[PBEsol ΔSCF on r²SCAN+rVV10 geometries] hydroxylated monoclinic HfO2(-111), with 2.3 terminal OH and 2.3 bridging OH per nm², Cl atom (bonded to Sn, and to Hf of the surface; Cl-Sn 2.37 Å, Cl-surface Hf 2.92 Å) of intact adsorbed SnCl4, coverage 0.76 per nm² (remark: not checked against measurements; a bond of the surface opens): Cl 2p3/2 core-electron binding energy shift (ΔCEBE) relative to Cl bound to Sn in an isolated SnCl4 molecule = -1.64 eV
[RPBE ΔSCF on r²SCAN+rVV10 geometries] p(2×2)-O/Ir(111) (0.25 ML, fcc hollow), Cl atom (bonded to Mo; Cl-Mo 2.26 Å; one of 2 alike) of intact adsorbed MoCl5, adsorbate coverage of 0.98 per nm² (remark: not checked against measurements; may be in another magnetic state; at best metastable, as a reacted form is lower; a bond of the surface opens): Cl 2p3/2 binding energy shift relative to Cl bonded to H in gas-phase HCl (work function of the adsorbate-free surface added) = -4.44 eV
[r²SCAN ΔSCF on r²SCAN+rVV10 geometries] clean, distorted cubic TaN(100) surface, Cl atom (bonded to Si, and to Ta of the surface; one of 3 alike) of intact adsorbed SiCl4, adsorbate coverage of 0.65 per nm² (remark: not checked against measurements; the thin slab distorts; the surface is metastable, as it has a lower form; partly dissociated, with a bond stretched by over 18%; the slab is probably too thin, so it may be 0.4 eV off; at best metastable, as a reacted form is lower): Cl 2p3/2 binding energy shift relative to Cl bonded to Si in gas-phase SiCl4 (work function of the adsorbate-free surface added) = -4.11 eV, Cl 2p3/2 BE shift, initial-state part (adsorbate-free surface WF added, reference: Cl bonded to Si in gas-phase SiCl4) = -1.40 eV, Cl 2p3/2 BE shift due to final-state effects, referenced to Cl bound to Si in SiCl4 vapor (WF of the adsorbate-free surface added to the BE) = -2.71 eV
[HSE06 ΔSCF on r²SCAN+rVV10 geometries] hydroxylated m-ZrO2(-111) at a bridging OH coverage of 4.5 nm⁻², Cl atom (bonded to Si; accepting an H bond from O) of intact adsorbed SiCl4, adsorbate coverage of 0.75 per nm² (remark: not checked against measurements; partly dissociated, with a bond stretched by over 18%; a bond of the surface opens): Cl 2p3/2 core-electron binding energy shift (ΔCEBE) relative to Cl bound to Si in an isolated SiCl4 molecule = -3.42 eV